First-principles data

the reaction NiCp(NO)(g) + 5 SiH2Cl2(g) → NiSi2(s) + CpH(g) + 3 SiCl2(g) + 4 HCl(g) + NH3(g) + H2O(g) by ωB97M-V with measured sublimation enthalpies and rev-vdW-DF2's formation energy of the solid (remark: this method missed its lab check) -> 298 K reaction enthalpy 1.63 eV
interstitial H in amorphous In2O3, 180-atom sample no. 4 by DD-PBE0 + transition-state theory with r2SCAN prefactors (remark: a learned potential made the glass; the activation energy is too high, to judge by measurements) -> log₁₀(D / cm² s⁻¹) in charge state +1 at 100 °C -18.7, log₁₀(D / cm² s⁻¹) in charge state +1 at 200 °C -15.0, log₁₀(D / cm² s⁻¹) in charge state +1 at 300 °C -12.5, log₁₀(D / cm² s⁻¹) in charge state +1 at 400 °C -10.8
scission of surface-bound IrO(CH2CHCHCH2) into surface-bound IrO and CH2CHCHCH2 on Ir(211) by rev-vdW-DF2 (remark: the barrier may be far too high, as the path may not begin at the reactant's lowest pose) -> length of the breaking Ir-C bond in the transition state 2.27 Å, imaginary frequency of the transition state (magnitude, rigid slab) 128 cm⁻¹, net adsorbate charge at the transition state from Bader analysis -0.42 e, ZPE correction to E_a,fwd -0.02 eV
ZrHfO4 [P-1, #2], O-site S, chemically ordered alloy, 2i lattice site, neighbour shell of 1 Hf, 2 Zr and 1 O with mean radius 2.20 Å by r2SCAN with HSE06 band edges -> E_ZPL (electron capture, initial charge +2) 3.02 eV, relaxation energy for electron capture in charge state +2 2.04 eV, mean phonon energy ħω for electron capture at q = +2 45 meV, lower bound on the Huang–Rhys factor S for electron capture in charge state +2 45.5, classical electron capture barrier ΔE_b (initial charge +2) 0.12 eV, emission bandwidth at room temperature for electron capture by a center of charge +2 0.85 eV